Simulation summary

We ran SCAN+rVV10 on CS2Se3Y6 (C2/m) and found that its near-Fermi-level density of states (DOS, window half-width ≈ 0.4 eV) is 0.339 states/eV per atom.
When a substitutional aluminum impurity at the indium site in Bi2Te3-type diindium tritelluride (1 in every 14 substituted) is calculated with DFT (LDA), the near-Fermi-level density of states (DOS, window half-width ≈ 0.4 eV) is 0.385 states/eV per atom.